DFT results

We ran hybrid DFT (HSE06) on SrCaZn2Cl8 (I-4) (remark: doubtful: it includes the strain energy of another functional's geometry) and found that its energy of mixing ΔE_mix (reference states: SrZnCl4 and CaZnCl4, both in space group I41/a) is 2.636 meV per atom.
We ran DFT (LDA) on a neutral Te-on-Zn antisite (TeZn) (next to 4 Te) in Zn2SeTe (Pmm2) (24 atoms per supercell, pure elements as reference) (remark: doubtful: it includes the strain energy of another functional's geometry) and found that its ΔEf is 2.60 eV.
When a (110) film of MgZrNi2 (about 9 Å thick) is calculated with TASK, the E_vac − EF is 3.56 eV.
We ran r2SCAN+SOC on neutral C in an interstitial position (C_i) in In4Bi3 (R-3) (In-rich limit, 28-atom supercell) (remark: doubtful: it includes the strain energy of another functional's geometry) and found that its ΔEf is 2.91 eV.